Simulation summary

Cu substituting for Co at the Σ11 (113)[1-10] symmetric tilt grain boundary in fluorite CoSi2 (1.07 solute atoms per nm²) was studied in RPBE (remark: not checked against measurements; the solute's site lies off the boundary plane), where its most-stable-site segregation energy, bulk CoSi2 same-site reference, negative when bound equals -0.08 eV.